DFT results

Q: What does LDA on r2SCAN+rVV10 geometries give for the 180° polarization domain wall on the (010) plane of orthorhombic HfO2 (space group No. 29, Pca2_1) (locally Pbca domain wall (inverted tetragonal pattern, polar layers not shifted), a and b strained by +3% and 0%) (remark: not checked against measurements)?
A: The domain wall formation energy per unit area is -13.7 mJ/m².

Q: What does ωB97X-D3(BJ) give for the protolysis RuOF4 + HN(CH3)2 → RuO(N(CH3)2)F3 + HF (gas phase)?
A: The newly formed Ru–N bond distance in product 1 is 1.82 Å, the first-product Mayer bond order for the newly created Ru–N bond is 1.20, the Hirshfeld stockholder charge on the first product's ruthenium atom is 0.90 e, the H-F bond length in the second product (bond formed by the reaction) is 0.93 Å and the H-F Mayer BO (bond formed, product 2) is 0.97.

Task: estimate the ωB97X-D3(BJ) result for the pre-reaction complex of the gas-phase protolysis Al(CH3)3 + CH3C(O)OH → Al(CH3C(O)O)(CH3)2 + CH4 (S = 0).
Answer: r(H–C) for the bond made in the reaction 1.93 Å and hydrogen-carbon bond order from Mayer analysis for the bond that the reaction forms 0.14

Q: What does LAK on r2SCAN+rVV10 geometries give for γ-InSe (R3m) with P on 6.25% of the Se sites (1.1×10²¹ cm⁻³) (bulk layered crystal, periodic array of neutral dopants, site beside 3 In (in its layer's lower half, along z), at the undoped r2SCAN+rVV10 lattice, site symmetry 3m, no spin-orbit coupling) (remark: the same calculation in HSE06 missed its lab check; another form is close in energy, and other methods may prefer it)?
A: The calculated energy gap change due to doping, between the band edges of host character is -0.133 eV.

Task: estimate the TASK on r2SCAN geometries result for 4H-SiC (P63mc) with a substitutional Tl concentration of 1.3×10²¹/cm³ (2.78% of C lattice sites) (ordered neutral h-site dopants, 4 Si neighbors, undoped-host lattice (r2SCAN), site sym. 3m, w/o SOC) (remark: not checked against measurements; another form is close in energy, and other methods may prefer it).
Answer: calculated energy gap change due to doping, between the band edges of host character 0.178 eV

Task: estimate the ωB97M-V/C-PCM//B3LYP-D4 result for the breaking of the silicon–germanium bond of Si(GeH3)3-GeH3, a cluster mimicking SiGe, by the F⁻ anion with the NH4⁺ cation in water (3 extra explicit H2O, [preassociated etchant] = 1 M, associative mechanism) (remark: this method missed its lab check; ωB97M-V's barriers for Ge and SiGe are far above those from measured etch rates).
Answer: effective activation Gibbs energy at 25 °C (maximum rise above the lowest preceding minimum, reactants included) 116.0 kJ mol⁻¹ and log10 of the pseudo-first-order Eyring rate constant per bond in s⁻¹ at 25 °C and 1 mol/L preassociated etchant -7.5

Q: What does r2SCAN meta-GGA give for ZnSe (F-43m) with As replacing 3.12% of the Se atoms (6.9×10²⁰ cm⁻³) (non-SOC calculation, ordered array of neutral impurities, host at its undoped r2SCAN lattice constants) (remark: the same calculation in HSE06 missed its lab check; the mass is rough, as the band is strongly mixed)?
A: The hole Drude effective mass is 0.715 m_0 and the intraband plasma frequency is 1.15 eV.

Q: What does HSE06 ΔSCF on r2SCAN geometries give for N on O's site next to Ti on Hf's site in HfZrO4 in Pc (polar orthorhombic phase, Hf and Zr in alternate (001) planes, charge -1, on the O site with 2 Hf at 2.12 to 2.24 Å and 2 Zr at 2.15 to 2.26 Å, atom: Hf with 6 O at 2.08 to 2.27 Å and 1 N at 2.23 Å, 2.2 Å from the defect) (remark: such values missed their lab check, which had only other elements; the frozen core may make Hf's shifts 10 to 20% too large)?
A: The ΔEB(Hf 4f) relative to the perfect crystal is -0.46 eV.

Task: estimate the transition-state theory with Eckart tunneling on ωB97M-V//ωB97X-D3(BJ) result for the abstraction reaction Co(TMEDA)Cl2 + NH2 -> Co(CH3N(CH2)CH2CH2N(CH3)CH3)Cl2 + NH3 (gas phase) (tmeda: tetramethylethylenediamine) (remark: not checked against measurements).
Answer: log10 of the fraction of collisions leading to reaction at 100 °C (high-pressure limit) -13.9, log10 of the fraction of collisions leading to reaction at 200 °C (high-pressure limit) -12.6, log10 of the fraction of collisions leading to reaction at 300 °C (high-pressure limit) -11.6 and log10 of the fraction of collisions leading to reaction at 400 °C (high-pressure limit) -10.8

Task: estimate the rev-vdW-DF2 with HSE06 band edges result for a Re atom occupying an Al lattice site in ordered Ga0.5Al0.5Sb in P-4m2 (ordered alloy, chemical potentials referenced to the elemental phases) (remark: not checked against measurements).
Answer: midgap formation energy 3.59 eV and defect charge state q (EF at midgap) 0.00 e

Q: What does RPBE//r2SCAN+rVV10 give for the reaction O(surface) + Cl2(g) → 2 Cl(surface) + 1/2 O2(g) on initially bare α-Al2O3(1-102), after replacing 0.8 O per nm² by 2 Cl each (1.22 nm² cell) (remark: not checked against measurements)?
A: The avg. reaction energy, zero to current coverage is -0.19 eV.

Q: What does r2SCAN meta-GGA give for an In atom (neighbours O at 2.09, 2.14, 2.20, 2.28 and 2.51 Å; H at 1.86 Å; nearest metal In at 3.06 Å; 1.86 Å from the defect) at an O vacancy holding one H (charge +1; as H on metal; the missing O was bonded to 3 In and 1 Ga; nearest metals In at 2.0 Å, In at 2.4 Å, Ga at 2.5 Å, In at 2.6 Å and In at 2.8 Å) in In-Ga-O in the amorphous phase (In:Ga at. ratio 3:1) (remark: not checked against measurements; a learned potential made the glass; includes a lasting rearrangement of the glass; without the cell's charged background, about 0.2 eV higher per unit of positive charge; with the core hole its sign may differ)?
A: The initial-state In 1s core-level shift (CLS) from the mean In binding energy in the defect-free film is 0.22 eV and the initial-state chemical shift of the In 1s XPS binding energy from the same atom's defect-free value is 0.35 eV.

Q: What does r2SCAN meta-GGA give for an In atom (bonded to 6 O; 3.24 Å from the defect) at interstitial H (charge +1; as a hydroxyl; nearest metals Ga at 2.4 Å, Zn at 2.4 Å, Zn at 2.7 Å, In at 3.0 Å and In at 3.2 Å) in amorphous indium gallium zinc oxide with an atomic ratio of In:Ga:Zn = 3:1:1 (remark: not checked against measurements; a learned potential made the glass; without the cell's charged background, about 0.2 eV higher per unit of positive charge; with the core hole its sign may differ)?
A: The initial-state In 1s core-level shift (CLS) from the mean In binding energy in the defect-free film is 0.25 eV and the initial-state chemical shift of the In 1s XPS binding energy from the same atom's defect-free value is 0.08 eV.

Q: What does r2SCAN+rVV10 give for the reaction Co* + 2 CF3COOH(g) → Co vacancy holding 2 H + Co(CF3COO)2(g) at a top Co atom (originally bonded to 5 O) on bare CoO(100) (1.42 nm² cell) (remark: this method missed its lab check on which materials etch; a structure isn't fully relaxed)?
A: The overall reaction energy, normalized per atom removed is 0.47 eV.

Q: What does r2SCAN ΔSCF on r2SCAN+rVV10 geometries give for an N atom (in C2H6N; bonded to 2 C, and to Ti of the surface) of reacted ZrCp(NMe2)3 (split into C9H17N2Zr (on Si and Ti) and C2H6N (on Ti)) on TiSi2(001) (Strukturbericht C54, clean surface) (at a coverage of 0.64/nm²) (remark: not checked against measurements; the thin slab distorts; the surface is metastable, as it has a lower form; other products may be lower)?
A: The core-level N 1s binding-energy shift (relative to N bonded to 2 C and Zr in gaseous ZrCp(NMe2)3, a mean over 3 such atoms, after adding the adsorbate-free surface's work function) is -1.20 eV, the initial-state part of the N 1s shift (relative to N bonded to 2 C and Zr in gaseous ZrCp(NMe2)3, a mean over 3 such atoms, after adding the adsorbate-free surface's work function) is 1.19 eV and the final-state (screening) part of the N 1s shift (relative to N bonded to 2 C and Zr in gaseous ZrCp(NMe2)3, a mean over 3 such atoms, after adding the adsorbate-free surface's work function) is -2.39 eV.

Task: estimate the r2SCAN meta-GGA result for a Ga atom (bonded to 5 O; to 4 O without the defect; 3.71 Å from the defect) at an O vacancy holding one H (charge -1; as H on metal; the missing O was bonded to 2 Ga; nearest metals Ga at 1.9 Å, Ga at 2.3 Å, Zn at 2.6 Å, Ga at 2.9 Å and Zn at 3.0 Å) in amorphous indium gallium zinc oxide with an atomic ratio of In:Ga:Zn = 1:4:1 (remark: not checked against measurements; a learned potential made the glass; metals trap two of the electrons, and in HSE06 such forms are almost never as stable as charge +1; without the cell's charged background, about 0.2 eV higher per unit of positive charge; with the core hole its sign may differ).
Answer: initial-state Ga 1s core-level shift (CLS) from the mean Ga binding energy in the defect-free film -0.02 eV and initial-state chemical shift of the Ga 1s XPS binding energy from the same atom's defect-free value -0.01 eV